Simulation summary

compound; space group; case; functional; remark; result; observed
rhombohedral bismuth iron oxide; -; -; a switching path (energies and Berry phases in r2SCAN); -; theoretical polarization switching field 11.9 MV/cm; -
BaRuO4; P21/c; -; DFT (r2SCAN); -; ΔH_f -1.81 eV atom⁻¹; -
orthorhombic Al2SeTe2; Imm2, no. 44; -; r2SCAN+rVV10; -; ΔH_f -0.67 eV atom⁻¹; -
Cu2GeTeS2; Imm2; -; DFT (r2SCAN); -; V/N 20.9 A^3/atom; -
trigonal Au6Bi2Ca; P3m1, no. 156; -; DFT (r2SCAN); -; "ρ_calc 14.13 g/cm^3; energy above the convex hull of competing phases 28 meV per atom; cohesion energy 3.27 eV atom⁻¹; DOS at the Fermi level 0.29 per eV per atom"; -
K2GeAs2; Ibam; -; r2SCAN+rVV10; -; magnetic moment per atom 0.00 μ_B/atom; -
rhombohedral SbSiTe3; R-3, no. 148; -; r2SCAN+rVV10; -; "shear modulus 14 GPa; Young's modulus E 35 GPa"; -
tetragonal O4PtV; I4_1md, no. 109; -; DFT (HSE06); -; HSE06 band gap before the G0W0 quasiparticle correction 2.03 eV; -
tetragonal BCoEr; P4/nmm, no. 129; -; DFT (r2SCAN); 4f moments left out; magnetic moment per atom 0.00 μ_B/atom; -
NaBaAlH6; F-43m; -; DFT (r2SCAN); -; magnetic moment per atom 0.00 μ_B/atom; -
orthorhombic titanium diphosphide; Pnma, no. 62; -; DFT (r2SCAN); -; "ρ_calc 4.28 g/cm^3; cohesion energy 4.70 eV atom⁻¹; DOS at the Fermi level 0.20 per eV per atom"; TiP2 (phase not stated): density = 4.272 g/cm³ (X-ray)
orthorhombic Al2B2Mn3; Cmmm, no. 65; (0 4 1) face; DFT (r2SCAN); -; specific surface energy 1.89 J/m2; -